DFT results

With r2SCAN, we obtain for a 2D form of tungsten(IV) sulfide a density of states within about 0.2 eV of the Fermi energy of 0.362 states/eV per atom.
Calculations on rutile VO2 [P42/mnm] (-3.6% uniaxial strain along [001], other dimensions held) with PBEsol yield a net spin moment of 0.30 Bohr magnetons per atom.
With GW (G₀W₀@PBE), we obtain for Al2InN3 [P-3m1] a calculated E_gap of 2.60 eV.
Calculations on zinc-blende gallium monoarsenide (biaxially strained by -0.8% in the (001) plane) with Tersoff (force field) yield a strain energy per atom of 1.239 meV per atom and a mean biaxial stress (tension positive) of -1.111 GPa.
With r2SCAN, we obtain for K2O6SbTa [P4/mmm] a volume per atom of 12.6 A^3/atom.
Calculations on AlGa2InS6 [R3] (under +3.6% shear between [0001] and [1-100]) with PBEsol yield a strain energy per atom of 1.753 meV per atom and a shear stress τ of 0.825 GPa.
With LDA, we obtain for CoFePt [P3m1] (fixed FeCoNi cell) a density of states within about 0.2 eV of the Fermi energy of 1.347 states/eV per atom, an average vF of 3.193 10⁵ m/s, a spin polarization around the Fermi energy of 30.04 % and a maximum spin magnetic moment on a single atom of 1.345 Bohr magnetons.
Calculations on GeHf2O8Si [Pmmm] with rSCAN yield a calculated E_gap of 2.24 eV.